the gas-phase dissociative ionization e⁻ + B(NH2)(NHtBu)2 → B(NHtBu)2⁺ + NH2 + 2 e⁻ was studied in PBE0-D3(BJ)//ωB97X-D3(BJ) (remark: not checked against measurements), where its thermochemical threshold energy at 0 K equals 9.86 eV.